First-principles data

Task: estimate the HSE06 result for 2H-MoTe2 in P63/mmc (+1.5% shear strain between [11-20] and [0001]).
Answer: calculated energy band gap 1.17 eV
When unstrained MoTe2 (2H, P63/mmc) is measured, the band gap is 1.0 eV.

Task: estimate the PET-MAD-S 1.6 (machine-learned potential) result for AlPd₃ in I4/mmm, tetragonal.
Answer: lowest ω_opt(Γ) (< 0 if imaginary) 135.9 cm^-1

Task: estimate the PBEsol result for Au₂Mg₂Pb₂Sr in R3̄m, rhombohedral.
Answer: average DOS within approximately ±0.2 eV of the Fermi level 0.309 states/eV per atom

Q: What does PBEsol give for ordered LiGa₁.₅Al₀.₅In in Immm, orthorhombic?
A: The lowest ω_opt(Γ) (< 0 if imaginary) is 23.56 cm^-1.

Q: What does GLLB-SC give for BaCu2O2 in I41/amd?
A: The calculated energy band gap is 3.53 eV.

Task: estimate the PET-MAD-S 1.6 (machine-learned potential) result for Pb₇S₆Se in R3̄, rhombohedral.
Answer: cell volume per atom 27.2 A^3/atom

Q: What does r2SCAN give for ordered In₀.₇₅Ga₀.₂₅P₀.₇₅Sb₀.₂₅ in Cm, monoclinic (uniaxially strained by -1.5% along [010])?
A: The longest P bond length in the first coordination shell is 2.647 angstrom and the mean lateral strain ε_lat is 0.379 %.

Q: What does r2SCAN give for Hf₈Pt in I4/mmm, tetragonal?
A: The calculated energy band gap is 0.00 eV.

Q: What does r2SCAN give for AgCu₂O₄ in Imma, orthorhombic ((010)-plane biaxial strain: -1.5%)?
A: The average DOS within approximately ±0.4 eV of the Fermi level is 0.433 states/eV per atom, the E_strain is 2.919 meV per atom and the average in-plane stress (tensile positive) is -2.170 GPa.

Task: estimate the r2SCAN result for CdNi₅P in P4/mmm, tetragonal (using the Ni₅InP cell parameters).
Answer: mean nearest-neighbour (NN) spacing 2.324 angstrom and average distance from the Cd site to its 12 nearest neighbors 2.627 angstrom

Q: What does LDA give for 8H-SZn ((112̄0) plane strained biaxially by +2.4%, remaining dimensions unchanged)?
A: The CBM effective mass is 0.15 m_e.
In experiments on unstrained SZn (phase not stated), the electron mass is 0.28 m_e (300 K).

Task: estimate the rev-vdW-DF2 result for GaSb2Se in R3m (+5.4% shear strain between [0001] and [11-20]).
Answer: average DOS within approximately ±0.2 eV of the Fermi level 0.401 states/eV per atom, mean Fermi velocity ⟨v_F⟩ 6.726 10⁵ m/s, E_strain 0.676 meV per atom and shear component of the stress tensor 0.420 GPa

Q: What does PBEsol give for AgPt₇ in R3̄m, rhombohedral (at 2.5 gigapascals)?
A: The calculated energy band gap is 0.00 eV.

Task: estimate the PBEsol result for AlBiGa₂N₄ in Ama2, orthorhombic (remark: doubtful: it relaxed to a cell whose proportions differ from the given one's by over 8%).
Answer: CBM effective mass 0.49 m_e

Task: estimate the r2SCAN result for FeGa₃ in P4₂/mnm, tetragonal (uniaxially strained by +1.5% along [100]).
Answer: CBM effective mass 0.98 m_e

Q: What does MACE-MPA-0 (machine-learned potential) give for HfZrZn4 in Immm?
A: The lowest ω_opt(Γ) (< 0 if imaginary) is 33.83 cm^-1.

Q: What does SG4 give for O₂SYb₂ in P3̄m1, trigonal (at 6 gigapascals) (remark: doubtful)?
A: The CBM effective mass is 0.63 m_e.

Q: What does PBEsol give for Zr6CrSb2 in P-62m?
A: The lowest ω_opt(Γ) (< 0 if imaginary) is 86.28 cm^-1.

Q: What does r2SCAN give for C₈H₈O₂Se₂ in P1̄, triclinic?
A: The CBM effective mass is 3.15 m_e.

Q: What does r²SCAN+rVV10 give for TiMnTe4 in C2/m (at 2 GPa)?
A: The cell volume per atom is 25.8 A^3/atom.

Task: estimate the HSE06 result for NO₂PbTa in Imma, orthorhombic (using the BaTaNO₂ cell parameters).
Answer: mean nearest-neighbour (NN) spacing 2.205 angstrom and average distance from the Pb site to its 12 nearest neighbors 2.896 angstrom

Q: What does PET-MAD-S 1.6 (machine-learned potential) give for BeCd₅Te₆ in P3m1, trigonal?
A: The cell volume per atom is 33.1 A^3/atom.

Q: What does HSE06 give for Zn2SnPbW2O12 in P-3?
A: The calculated smallest direct gap is 2.917 eV.

Q: What does PET-OMat-S (machine-learned potential) give for Pb2MgSn2Se5 in R-3m?
A: The c44 is 34.28 GPa, the Poisson's ratio (Voigt–Reuss–Hill average) is 0.294, the longitudinal wave velocity of the polycrystalline aggregate is 3.453 km s⁻¹, the transverse elastic wave velocity in the polycrystal is 1.866 km s⁻¹ and the Debye temperature from elastic constants is 205.8 K.